Co3MoGeSi3 (R3), external pressure of 6 GPa | PBEsol | unit-cell parameter a 6.332 angstrom | unit-cell parameter c 8.071 angstrom | ρ_calc 7.636 g/cm^3 | ⟨d_NN⟩ 2.310 angstrom | shortest Mo–neighbor distance in the first coordination shell 2.413 angstrom | longest Mo bond length in the first coordination shell 2.815 angstrom
Hf2Sr2O5Te (I422) | r2SCAN | unit-cell parameter a 5.846 angstrom | unit-cell parameter c 9.760 angstrom | ρ_calc 7.366 g/cm^3 | ⟨d_NN⟩ 2.337 angstrom | shortest Te–neighbor distance in the first coordination shell 2.736 angstrom | longest Te bond length in the first coordination shell 3.211 angstrom